First-principles data

With HSE12, we obtain for WMoTi4Se2Te10 (Cm, #8) a density of states within about 0.4 eV of the Fermi level of 0.399 states/eV per atom.

Calculations on C on the B site in zirconium indium boride (Zr3InB) (Pm-3m, #221) (25% C-doped) with HISS yield a density of states within about 0.4 eV of the Fermi level of 0.404 states/eV per atom.

Calculations on Fe on the Pt site in platinum boride (Pt2B) (P63/mmc, #194) (substituted fraction x = 1/16) with GGA-PBEsol yield a density of states within about 0.4 eV of the Fermi level of 0.537 states/eV per atom, a spin polarisation near the Fermi level of -12.02 %, a net spin moment of the cell of 2.65 μB and a largest spin moment on one atom of 2.441 μB.

With r²SCAN, we obtain for P on the S site (site 1 of 3) in Pt4TiS3Se7 (P3m1, #156) (substituted fraction x = 1/9) a density of states within about 0.4 eV of the Fermi level of 0.195 states/eV per atom.

Calculations on Ru on the Co site (next to 8 Si) in molybdenum cobalt silicide (MoCo3Si5) (I-4m2, #119) (substituted fraction x = 1/12) with N12 yield a density of states within about 0.4 eV of the Fermi level of 0.339 states/eV per atom.

With r²SCAN, we obtain for Al substituting for Si (6-fold site) in Ni3Si4 (R-3m) (1 in 16) a density of states within about 0.4 eV of the Fermi level of 0.304 states/eV per atom.

With r²SCAN, we obtain for Li substituting for Zn in Sc4Zn (I4/mmm) (1 in 5) a density of states within about 0.4 eV of the Fermi level of 1.394 states/eV per atom.

With AM05, we obtain for neutral antisite Ti on the Ta sublattice in intermetallic TiTaCo2Al4 (P4mm, #99) (periodic cell with 32 atoms) a density of states within about 0.4 eV of the Fermi level of 0.726 states/eV per atom.

Calculations on W substituting for Ti in TiMo2Si2C5 (R3m) (1 in 4) with GGA-PBEsol yield a density of states within about 0.4 eV of the Fermi level of 0.358 states/eV per atom.

Calculations on Br on the Se site (site 2 of 2) in 4H(b)-tantalum diselenide (substituted fraction x = 1/32) with r²SCAN+D3(BJ) (remark: doubtful: the cells may differ in a second way, such as a distortion that only some of them made, so their differences needn't come from the stated change) yield a density of states within about 0.4 eV of the Fermi level of 0.466 states/eV per atom.

With r²SCAN+rVV10, we obtain for intermetallic CoPtZn2 (P4/mmm, #123) a density of states within about 0.4 eV of the Fermi level of 0.287 states/eV per atom, a spin polarisation near the Fermi level of -15.34 % and a largest spin moment on one atom of 1.677 μB.

Calculations on N substituting for C (next to 4 Ge) in Ge6Si5C3 (Cm) (1 in 6) with DFT-LDA yield a density of states within about 0.4 eV of the Fermi level of 0.112 states/eV per atom.

Calculations on intermetallic Ta10W8CoRu (I4/mmm, #139) with HSE12s yield a density of states within about 0.4 eV of the Fermi level of 0.546 states/eV per atom.

Calculations on Se on the Te site in magnesium platinum telluride (MgPtTe) (F-43m, #216) (substituted fraction x = 1/8) with v2-sregTM yield a density of states within about 0.4 eV of the Fermi level of 0.178 states/eV per atom.

Calculations on cobalt iridium fluoride (CoIrF6) (R-3, #148) with r²SCAN yield a density of states within about 0.4 eV of the Fermi level of 0.523 states/eV per atom, a spin polarisation near the Fermi level of -75.43 % and a largest spin moment on one atom of 2.828 μB.

Calculations on Hf4S3Se3Te2 (P3m1, #156) with rev-vdW-DF2 yield a density of states within about 0.4 eV of the Fermi level of 0.236 states/eV per atom.